DFT results

compound  system  method  remark  ¹⁷O a_iso [MHz]  smallest-magnitude principal value of the ¹⁷O hyperfine tensor [MHz]  intermediate-magnitude principal value of the ¹⁷O hyperfine tensor [MHz]  principal ¹⁷O HFCC (largest in magnitude) [MHz]
amorphous InGaZnO4 (cooled at 270 K/ps)  O atom (neighbours Zn at 1.93 Å (which has 4 O), In at 2.09 Å (4 O), In at 2.13 Å (5 O); 2.8 Å from the defect) at an O vacancy (charge +1; the missing O was bonded to 2 In and 1 Ga; nearest metals Ga at 2.0 Å, In at 2.3 Å, In at 2.6 Å, Zn at 2.8 Å and In at 3.1 Å)  r2SCAN  not checked against measurements; a learned potential made the glass; this form is never the stable one in HSE06  -48.7  -41.1  -41.5  -63.6
amorphous InGaZnO_x (In/Ga/Zn molar ratio 1/3/2)  O atom (neighbours Ga at 1.86 Å (which has 3 O), Ga at 1.89 Å (4 O), In at 2.24 Å (5 O); 3.12 Å from the defect) at an O vacancy (charge +1; the missing O was bonded to 1 In, 1 Ga and 1 Zn; nearest metals Ga at 1.7 Å, Zn at 2.0 Å, In at 2.5 Å, Ga at 3.1 Å and In at 3.5 Å)  HSE06 on r2SCAN geometries  not checked against measurements; a learned potential made the glass; this form is never the stable one in HSE06  -48.5  -33.9  -34.3  -77.5